Calculated properties

Task: estimate the DFT-HSE06 result for Pt5AuIn2 in I4/mmm (remark: doubtful: it includes the strain energy of another functional's geometry).
Answer: E_form -0.5 eV per atom

Q: What does r²SCAN+D3(BJ) give for Al3PAs2 in I-4m2, tetragonal?
A: The E_form is -0.6 eV per atom.

Q: What does DFT (LDA) give for In2SiGeO6 in P31m, trigonal?
A: The E_form is -2.0 eV per atom.

Q: What does optB86b-vdW give for Cu2HgSnSe2Te2 in Fmm2 (remark: doubtful: it includes the strain energy of another functional's geometry)?
A: The E_form is -0.2 eV per atom.

Task: estimate the DFT-PBEsol result for SrAs2O6 in C2/m.
Answer: E_form -1.7 eV per atom

Task: estimate the PET-MAD-S 1.6 (machine-learned potential) result for Ta4Rh4Ga2BiSb in I-4, tetragonal.
Answer: E_form -0.4 eV per atom

Q: What does r²SCAN-L give for Ba2CaScSb2 in P-4m2, tetragonal?
A: The E_form is -0.9 eV per atom.

Q: What does r²SCAN+rVV10 give for W2STe2Se in Cm, monoclinic?
A: The E_form is -0.4 eV per atom.

Task: estimate the PET-OMat-S (machine-learned potential) result for BeCu2PbTe4 in I-4, tetragonal.
Answer: E_form -0.2 eV per atom

Q: What does DFT-HSE06 give for V2PdAsS4 in P-3m1 (remark: doubtful: it includes the strain energy of another functional's geometry)?
A: The E_form is -0.7 eV per atom.

Task: estimate the optB86b-vdW result for Li2TlAsTe4 in I-42m, tetragonal (remark: doubtful: it includes the strain energy of another functional's geometry).
Answer: E_form -0.3 eV per atom

Task: estimate the rev-vdW-DF2 result for MnPt8 in I4/mmm, tetragonal (remark: doubtful: it includes the strain energy of another functional's geometry).
Answer: E_form -0.2 eV per atom

Task: estimate the DFT-r2SCAN result for Rb2KNaPt2C4 in Cm, monoclinic.
Answer: E_form -0.2 eV per atom

Measurements on PtO2 (phase not stated) find a formation enthalpy of -133.98 kJ/mol (298 K).
Task: estimate the rVV10 result for α-PtO2 in P-3m1, trigonal.
Answer: E_form -0.6 eV per atom

Task: estimate the PBEsol+D3 result for Li2ZnSnSe2Te2 in C2, monoclinic.
Answer: E_form -0.6 eV per atom

Task: estimate the DFT-r2SCAN result for Cs2Ag2HfSe3S in P1, triclinic.
Answer: E_form -1.2 eV per atom

Task: estimate the DFT-r2SCAN result for BeCdPb2Bi4 in I-4, tetragonal.
Answer: E_form 0.2 eV per atom

Task: estimate the DFT (LDA) result for HfPtS4 in P-3m1, trigonal.
Answer: E_form -1.1 eV per atom

Task: estimate the DFT (LDA) result for WRuCoPt in Pmmm, orthorhombic (remark: doubtful: it includes the strain energy of another functional's geometry).
Answer: E_form -0.1 eV per atom

Task: estimate the r²SCAN+SOC result for NaAgPbSnCl6 in R3, rhombohedral.
Answer: E_form -1.3 eV per atom

Q: What does SCAN+rVV10 give for In5NAs4 in Imm2, orthorhombic?
A: The E_form is -0.2 eV per atom.

Q: What does rVV10 give for GaBi3SeTe5 in Pm?
A: The E_form is -0.2 eV per atom.

Task: estimate the SevenNet-l3i5 (machine-learned potential) result for Ba2AlInO5 in Fmm2, orthorhombic.
Answer: E_form -2.4 eV per atom

Task: estimate the DFT-r2SCAN result for Li3Lu2ScSe6 in P-31m, trigonal.
Answer: E_form -1.9 eV per atom

Q: What does DFT-r2SCAN give for Hf2WPt in Fm-3m, cubic?
A: The E_form is -0.5 eV per atom.

Task: estimate the rSCAN result for FrK2I2Br in Cm, monoclinic (remark: doubtful: it includes the strain energy of another functional's geometry).
Answer: E_form -1.8 eV per atom

Task: estimate the DFT-PBEsol result for CsRbAs2F8 in C2, monoclinic.
Answer: E_form -2.4 eV per atom

Q: What does DFT-PBEsol give for Gd3Rb2TlS6 in C2/m?
A: The E_form is -1.8 eV per atom.

Task: estimate the r²SCAN-L result for ThSi2-type BaGe2.
Answer: E_form -0.6 eV per atom

Q: What does DFT (LDA) give for Nb3Au in Pm-3n, cubic (remark: doubtful: it includes the strain energy of another functional's geometry)?
A: The E_form is -0.1 eV per atom.

Task: estimate the PET-MAD-S 1.6 (machine-learned potential) result for Zn6S2Te3Se in Cm, monoclinic.
Answer: E_form -0.7 eV per atom

Q: What does AM05 give for Ti3VSi2 in Cmmm (remark: doubtful: it includes the strain energy of another functional's geometry)?
A: The E_form is -0.6 eV per atom.